Calculated properties

ordered LaPd₂Ge₁.₅Si₀.₅ (P-4m2); DFT-r2SCAN; electronic density of states near the Fermi level (within about 0.4 eV): 0.492 states/eV per atom
TiV₃ (Fm-3m), neutral vanadium vacancy defect (next to 4 Ti and 4 V), 32-atom simulation cell; DFT-r2SCAN; electronic density of states near the Fermi level (within about 0.4 eV): 1.498 states/eV per atom
TaSnPtS6, sheet; DFT-HSE06; electronic density of states near the Fermi level (within about 0.4 eV): 0.243 states/eV per atom
ordered Sr₀.₅Ca₀.₅IrSi (P4mm), cobalt substituting for iridium, sublattice concentration 1/8; r2SCAN-L; electronic density of states near the Fermi level (within about 0.4 eV): 0.474 states/eV per atom
A15 Ta₃Sn, antimony substituting for tin, sublattice concentration 1/16; BEEF-vdW; electronic density of states near the Fermi level (within about 0.4 eV): 0.956 states/eV per atom
MnPt₈ (I4/mmm), neutral platinum vacancy defect (next to 2 Mn and 10 Pt), 27-atom simulation cell; DFT-r2SCAN; electronic density of states near the Fermi level (within about 0.4 eV): 1.014 states/eV per atom; degree of spin polarisation around E_F: 18.07 %; net magnetic moment of the simulation cell (spin only): 14.14 μB; largest atomic spin magnetic moment: 4.146 μB
Mg₅Rh₆Sn (Cmmm); DFT-HSE06; electronic density of states near the Fermi level (within about 0.4 eV): 0.318 states/eV per atom
TiTaW₄ (Cmmm), hafnium substituting for titanium, sublattice concentration 1/6; HSE03; electronic density of states near the Fermi level (within about 0.4 eV): 0.618 states/eV per atom
Fe₂NiAl₃ (P4/mmm), lead substituting for aluminum (next to 6 Al and 8 Fe), sublattice concentration 1/12; DFT-r2SCAN; electronic density of states near the Fermi level (within about 0.4 eV): 0.626 states/eV per atom; degree of spin polarisation around E_F: -43.00 %; largest atomic spin magnetic moment: 0.395 μB
Ba₂Pt₄Ga₃Sb (C222), lanthanum substituting for barium, sublattice concentration 1/6; SCAN+rVV10; electronic density of states near the Fermi level (within about 0.4 eV): 0.385 states/eV per atom
Mo₂Cr₃Fe (R-3m), neutral chromium-on-iron antisite, 24-atom simulation cell; DFT-r2SCAN; electronic density of states near the Fermi level (within about 0.4 eV): 1.255 states/eV per atom
HfTaSe₂Te₂ (P2/m), lutetium substituting for hafnium, sublattice concentration 1/4; r2SCAN+D3(BJ); electronic density of states near the Fermi level (within about 0.4 eV): 0.376 states/eV per atom
La₃Bi₂Te (P-3m1); MS0; electronic density of states near the Fermi level (within about 0.4 eV): 0.387 states/eV per atom
L21 NbRu₂Al, gallium substituting for aluminum, sublattice concentration 1/8; DFT-PBEsol; electronic density of states near the Fermi level (within about 0.4 eV): 0.117 states/eV per atom
LaRhGe2 (Cmcm), neutral Rh vacancy, 32-atom cell; HISS; electronic density of states near the Fermi level (within about 0.4 eV): 0.378 states/eV per atom
Ti₃NbRu₃Co (Amm2), manganese substituting for cobalt, sublattice concentration 1/4; DFT-PBEsol; electronic density of states near the Fermi level (within about 0.4 eV): 0.600 states/eV per atom; degree of spin polarisation around E_F: 13.35 %; net magnetic moment of the simulation cell (spin only): 3.808 μB; largest atomic spin magnetic moment: 1.201 μB
HfPo (P6₃/mmc), (11-20) surface, 9.3 Å slab; DFT-PBEsol; electronic density of states near the Fermi level (within about 0.4 eV): 0.627 states/eV per atom
Ni3Ti-type TiPt₃, palladium substituting for platinum (site 1 of 2), sublattice concentration 1/24; HSEsol; electronic density of states near the Fermi level (within about 0.4 eV): 0.238 states/eV per atom
TaRhCoZn (I-4m2), neutral Zn-on-Rh antisite, 32-atom cell; DFT-PBEsol; electronic density of states near the Fermi level (within about 0.4 eV): 0.475 states/eV per atom
TaWMoP₃ (P-6m2), vanadium substituting for molybdenum, sublattice concentration 1/6; rev-vdW-DF2; electronic density of states near the Fermi level (within about 0.4 eV): 0.431 states/eV per atom
TaCuGe2 (P4/nmm); DFT-r2SCAN; electronic density of states near the Fermi level (within about 0.4 eV): 0.249 states/eV per atom
HfTa₅C₆ (P-3m1), tungsten substituting for hafnium, sublattice concentration 1/4; TM; electronic density of states near the Fermi level (within about 0.4 eV): 0.298 states/eV per atom
Mn4FeAl5 (P4/mmm), neutral Al vacancy (site 1 of 3), 40-atom cell; DFT-PBEsol (remark: doubtful); electronic density of states near the Fermi level (within about 0.4 eV): 0.804 states/eV per atom; degree of spin polarisation around E_F: -11.59 %; net magnetic moment of the simulation cell (spin only): 35.28 μB; largest atomic spin magnetic moment: 2.467 μB
TiSi2 (P3212); SOGGA; electronic density of states near the Fermi level (within about 0.4 eV): 0.415 states/eV per atom